DFT results

| Compound | Space group | Case | Functional | Remark | Result |
|---|---|---|---|---|---|
| clean Ge(111) 2×2 surface with Ge adatoms | - | reaction PH3(g) → PH2* + H* (dissociative adsorption; PH2 goes to the Ge rest atom and H to the Ge adatom) at an adatom and the nearest rest atom (bare Ge and bare Ge), surface cell area 1.66 nm² | r2SCAN+rVV10 | - | d(P–Ge) at the TS (bond formed) 2.42 Å; d(H–Ge) at the TS (bond formed) 1.84 Å; transition-state interatomic distance of the P–H bond broken in the reaction 1.71 Å; lower bound on the TS imaginary frequency 528 cm^-1 |
| amorphous Al<sub>2</sub>O<sub>3</sub> film surface with an areal OH density of 7.2/nm² | - | reaction O-H* + GeH4 → O-GeH3* + H2, 1.11 nm² surface unit cell | ωB97M-V//r2SCAN+rVV10 | r2SCAN+rVV10 missed its lab check on barriers; a higher saddle may lie on the way; a lower path may exist; one patch of a glass that a learned potential made; other bonds change too; the slab has a lower form | apparent barrier (transition state vs. separated reactants) 1.45 eV |
| Ti(OiPr)4 adsorbed on TiN(111), with a full layer of O in the places of the next N | - | molecular adsorption, coverage 0.68 nm⁻² | vdW-DF2 | an idealized termination; a bond of the surface opens | closest bonding distance of adsorbate O to surface Ti 2.19 Å |
| reaction 3 Rh(acac)(CO)2(g) + 4/3 Si3H8(g) → Rh3Si4(s) + 3 CH3CCH(g) + 3 CH2CO(g) + 6 CO(g) + 23/6 H2(g) + 3 H2O(g) | - | acac: acetylacetonate | RPBE//rev-vdW-DF2 | this method missed its lab check, putting depositions too far uphill | reaction energy (electronic) 6.77 eV; Gibbs free energy change at 200 °C for gaseous reactants and products each at 1 bar -3.95 eV; Gibbs free energy change at 300 °C for gaseous reactants and products each at 1 bar -5.97 eV; Gibbs free energy change at 400 °C for gaseous reactants and products each at 1 bar -7.99 eV |
| the gas-phase dissociative electron attachment e⁻ + SiCl2I → SiCl2⁻ + I | - | - | r2SCAN-D4//ωB97X-D3(BJ) | not checked against measurements | thermochemical threshold E<sub>th</sub>(0 K) 0.36 eV |
| orthorhombic Pd<sub>3</sub>B | No. 62 | at the r2SCAN equilibrium geometry, lattice constants ordered c < a < b | HSE06 + Boltzmann transport with a constant mean free path | the same calculation in r2SCAN missed its lab check | low-field ordinary Hall constant at 295 K for a field applied along the a direction (positive if hole-like) 0.493 ×10⁻¹⁰ m³/C; initial slope dρ_H/dB of the ordinary Hall resistivity for B ∥ b at 295 K (negative if electron-like) 0.852 ×10⁻¹⁰ m³/C; initial slope dρ_H/dB of the ordinary Hall resistivity at 295 K for B ∥ c (negative if electron-like) -4.91 ×10⁻¹⁰ m³/C; direction-averaged initial slope dρ_H/dB of the ordinary Hall resistivity at 295 K (negative if electron-like) -1.19 ×10⁻¹⁰ m³/C |
| elementary step cyclo[C(CH<sub>2</sub>CH<sub>3</sub>)CHCH(O)CHCHCH]* → cyclo[C(CHCH<sub>3</sub>)CHCH(O)CHCHCH]* + H* on the Mo(111) surface | - | - | RPBE//rev-vdW-DF2 | not checked against measurements | energy change of the surface reaction, each species adsorbed on its own -0.24 eV |
| bare W(110) slab | - | tetrakis(dimethylamido)molybdenum adsorbed on a full inhibitor layer of bis(dimethylamino)dimethylsilane (bound by SiMe2(NMe2)2 → SiC4H12N* + C2H6N*; 1.3 per nm²), less one molecule per cell,, 1.48 nm² surface unit cell | r2SCAN+rVV10 | not checked against measurements; the inhibitors move aside, over an unknown barrier | energy change on adsorption of the intact molecule (negative if bound) -3.29 eV |
| H<sub>2</sub>O on tetragonal MoSi<sub>2</sub>(112) with Si termination | - | - | detailed balance with unit sticking on r2SCAN+rVV10//rev-vdW-DF2 | the same calculation in rev-vdW-DF2 missed its lab check on binding energies | log10(k<sub>des</sub>/s⁻¹) at 200 °C 9.9; log10(k<sub>des</sub>/s⁻¹) at 300 °C 10.7; log10(k<sub>des</sub>/s⁻¹) at 400 °C 11.2 |
| amorphous In-Ga-Zn-O (In:Ga:Zn = 1:3:6) | - | O atom (bonded to 2 Ga and 1 Zn at 1.84 to 1.97 Å), pristine structure from quench run 3 | r²SCAN | such values missed their lab check; a learned potential made the glass | ¹⁷O quadrupole coupling constant (C_Q) 5.33 MHz; quadrupolar asymmetry 0.56 |
| product adduct in the gas-phase ligand-exchange reaction of SiHCl<sub>3</sub> with Al(CH<sub>3</sub>)<sub>3</sub> to give SiHCl<sub>2</sub>CH<sub>3</sub> and Al(CH<sub>3</sub>)<sub>2</sub>Cl | - | spin singlet | ωB97M-V//ωB97X-D3(BJ) | not checked against measurements | enthalpy at 298 K with respect to the infinitely separated reactants -130.7 kJ/mol |
| missing O atom with S added, near the boundary of amorphous SiO<sub>2</sub> on amorphous InGaZnO<sub>4</sub> (model 2) | - | at a depth of 0.4 Å in amorphous SiO<sub>2</sub> from interface 1 | HSE06 | one site in one model | total spin magnetic moment (q = 0) 0.00 μ_B; d(S–Si), shortest bond of the S atom, q = 0 2.086 Å; net atomic charge on the S atom from IAO population analysis, charge state 0 -0.49 e |